Simulation summary

With harmonic transition-state theory on rev-vdW-DF2, we obtain for H2O_ads + F_ads → HF_ads + OH_ads on mixed Al/Cu-terminated θ-CuAl2(101) (remark: this method missed its lab check on barriers) a log10 of the backward rate constant in site⁻¹ s⁻¹ at 300 °C and unit coverages of 12.6.
With harmonic transition-state theory on optB88-vdW//rev-vdW-DF2, we obtain for scission of surface-bound CCHCHCC into surface-bound CHCHCC and a carbon adatom on the Al/Co termination of CoAl(110) (remark: the same calculation in rev-vdW-DF2 missed its lab check on barriers) a log10 of the backward rate constant in site⁻¹ s⁻¹ at 300 °C and unit coverages of 2.7.
Calculations on the dissociation step *cyclo[CH(SiI3)CHCHCHCH] → *C5H5 + *SiI3 on HfSi(210) (Si-terminated, axes b < c < a) with harmonic transition-state theory on rev-vdW-DF2 (remark: this method missed its lab check on barriers; an adsorbate has partly split; it probably has a faster way to split; further bonds break past the saddle) yield a log10 of the backward rate constant in site⁻¹ s⁻¹ at 300 °C and unit coverages of -3.4.
Calculations on the reaction Ir(C2H4)2(acac)* → Ir(CH3C(O)CHC(CH2)O)(C2H4)2* + H* on Ir(100) (acac: acetylacetonate) with harmonic transition-state theory on optB88-vdW//rev-vdW-DF2 (remark: the same calculation in rev-vdW-DF2 missed its lab check on barriers; a bond is so stretched that an adsorbate may be little more than its pieces; it probably has a faster way to split) yield a log10 of the backward rate constant in site⁻¹ s⁻¹ at 300 °C and unit coverages of -1.2.
With harmonic transition-state theory on rev-vdW-DF2, we obtain for the reaction Ru(dmbd)* → Ru(CH3C(CH)C(CH2)CH3)* + H* on Ru/Si-terminated CsCl-type RuSi(110) precovered with 14.4 Si per nm² (0.97 nm² cell, dmbd: 2,3-dimethylbutadiene) (remark: this method missed its lab check on clean surfaces' barriers; the surface itself rearranges; an adsorbed state may be short-lived; the barrier may be too high, as the path starts above the reactants' lowest state; the layer rearranges into a higher form than its reference, and a lower one may exist; the barrier may be too low, as DFT didn't follow the whole path) a log10 of the backward rate constant in site⁻¹ s⁻¹ at 300 °C and unit coverages of 0.4.
Calculations on SiH3CH3* → CH3* + SiH3* on Si-terminated NbSi2(10-12) with 13.7 preadsorbed Si atoms/nm² (surface cell area 1.53 nm²) with harmonic transition-state theory on r2SCAN+rVV10//rev-vdW-DF2 (remark: the same calculation in rev-vdW-DF2 missed its lab check on clean surfaces' barriers; the surface itself rearranges; the layer rearranges into a higher form than its reference, and a lower one may exist; the layer has a lower arrangement that the search missed) yield a log10 of the backward rate constant in site⁻¹ s⁻¹ at 300 °C and unit coverages of -11.7.
With harmonic transition-state theory on r2SCAN+rVV10//rev-vdW-DF2, we obtain for the reaction RhCp(CO)2* + H* → Rh(CO)2* + CpH* on Rh(100) (remark: the same calculation in rev-vdW-DF2 missed its lab check on barriers; the saddle is only one stage's, and another may be higher; DFT didn't follow the whole path) a log10 of the backward rate constant in site⁻¹ s⁻¹ at 300 °C and unit coverages of 3.7.
With harmonic transition-state theory on r2SCAN+rVV10//rev-vdW-DF2, we obtain for Si2H6* → SiH3SiH2* + H* on Cl-precovered Co/Si-terminated CoSi(100) (8.5 Cl/nm²) (surface cell area 1.17 nm²) (remark: the same calculation in rev-vdW-DF2 missed its lab check on clean surfaces' barriers; the surface itself rearranges; the layer rearranges into a higher form than its reference, and a lower one may exist; the slab's lower magnetic state isn't used) a log10 of the backward rate constant in site⁻¹ s⁻¹ at 300 °C and unit coverages of 9.1.
Calculations on the reaction MoO2(CH3)I* + H* → MoO2I* + CH4* on Mo(111) with harmonic transition-state theory on rev-vdW-DF2 (remark: this method missed its lab check on barriers; a pose with a barely broken bond is lower) yield a log10 of the backward rate constant in site⁻¹ s⁻¹ at 300 °C and unit coverages of 4.6.
Calculations on the reaction H2* → 2 H* on Ru(0001) precovered with 2.5 (MeCp) per nm² (1.59 nm² cell) with harmonic transition-state theory on rev-vdW-DF2 (remark: this method missed its lab check on clean surfaces' barriers) yield a log10 of the backward rate constant in site⁻¹ s⁻¹ at 300 °C and unit coverages of 6.2 and a log10 of the probability of reaction per impinging gas molecule at 300 °C, provided the layer does not block it of 0.0.
With harmonic transition-state theory on RPBE//rev-vdW-DF2, we obtain for Cl transfer from adsorbed SiHCl3 to the surface, leaving adsorbed SiHCl2, on Si-terminated C54-TiSi2(111) already bearing 3.7 N(CH3)2 per square nanometer (surface cell area 1.36 nm²) (remark: the layer rearranges into a higher form than its reference, and a lower one may exist; the barrier may be too high, as the path starts above the reactants' lowest state; the surface itself rearranges; only an estimate, as no saddle converged) a log10 of the backward rate constant in site⁻¹ s⁻¹ at 300 °C and unit coverages of -3.8.
Calculations on the reaction Zr(N(CH3)2)3(Cp)* + H* → Zr(N(CH3)2)3* + CpH* on Al-terminated D023-ZrAl3(110) with harmonic transition-state theory on optB88-vdW//rev-vdW-DF2 (remark: the same calculation in rev-vdW-DF2 missed its lab check on barriers; a lower path, on which other bonds change too, may exist) yield a log10 of the backward rate constant in site⁻¹ s⁻¹ at 300 °C and unit coverages of -3.4.
With harmonic transition-state theory on RPBE//rev-vdW-DF2, we obtain for the reaction SiH3Cl* → SiH2Cl* + H* on Si-terminated CoSi2(111) precovered with 3.6 CO per nm² (surface cell area 1.12 nm²) (remark: DFT didn't follow the whole path) a log10 of the backward rate constant in site⁻¹ s⁻¹ at 300 °C and unit coverages of 4.6 and a log10 of the probability of reaction per impinging gas molecule at 300 °C, provided the layer does not block it of -12.3.
With harmonic transition-state theory on RPBE//rev-vdW-DF2, we obtain for the elementary step AlH(CH3)2* → AlH(CH3)* + CH3* over the Al termination of RuAl(100) in the presence of preadsorbed fluorine (13.0 atoms/nm²) (surface cell area 1.07 nm²) (remark: a bond is so stretched that an adsorbate may be little more than its pieces; the layer rearranges into a higher form than its reference, and a lower one may exist; the surface itself rearranges; the barrier may be too high, as the path starts above the reactants' lowest state; the saddle has no imaginary mode on a rigid slab; the saddle is mainly another motion than the bond's breaking) a log10 of the backward rate constant in site⁻¹ s⁻¹ at 300 °C and unit coverages of -14.5.
Calculations on the reaction SiH4* → SiH3* + H* on Si-terminated TaSi2(10-12) precovered with 6.5 I per nm² (1.53 nm² cell) with harmonic transition-state theory on r2SCAN+rVV10//rev-vdW-DF2 (remark: the same calculation in rev-vdW-DF2 missed its lab check on clean surfaces' barriers; the surface itself rearranges; the layer rearranges into a higher form than its reference, and a lower one may exist; an adsorbed state may be short-lived; the barrier may be far too high, as the path may not begin at the reactant's lowest pose; the search may have missed a lower arrangement of the layer; getting through the layer probably has a higher barrier) yield a log10 of the backward rate constant in site⁻¹ s⁻¹ at 300 °C and unit coverages of 11.4.
With harmonic transition-state theory on optB88-vdW//rev-vdW-DF2, we obtain for the reaction Si2H6* + I* → SiH3SiH2* + HI* on Si-terminated TiSi(210) (axes b < c < a) (remark: the same calculation in rev-vdW-DF2 missed its lab check on barriers; only an estimate, as no saddle converged) a log10 of the backward rate constant in site⁻¹ s⁻¹ at 300 °C and unit coverages of 8.7.